Calculated properties

aqueous [TiCl3(OH)(H2O)2]⁻, octahedral, doublet / B3LYP-D4/C-PCM with no outer waters / shortest bond length from Ti to Cl 2.438 Å / longest bond length from Ti to Cl 2.482 Å / bond length from Ti to hydroxide 1.858 Å / shortest bond length from Ti to water 2.191 Å / longest bond length from Ti to water 2.255 Å